periclase (MgO), Ni_Mg, charge +1, spin 1/2, about D4h symmetry, nucleus: Mg with 6 O at 2.07 to 2.31 Å, 4.25 Å from the atom with the most spin, mean of 4 alike by HSE06 hybrid DFT (remark: the isotropic part lacks core polarization) => smallest-magnitude principal value of the ²⁵Mg hyperfine tensor -0.47 MHz, ²⁵Mg principal hyperfine coupling constant of intermediate magnitude -0.47 MHz, largest-magnitude principal value of the ²⁵Mg hyperfine tensor -0.64 MHz